[r2SCAN+U and PBEsol+U] LaVOS2 (C2/m): low-frequency dielectric constant = 20